Calculated properties

1. LiGaSeS [I2_12_12_1], +0.75% (001) biaxial strain: DFT-r2SCAN (remark: doubtful: two programs disagree under PBEsol) shortest center-to-vertex distance in the S coordination polyhedron 2.297 angstrom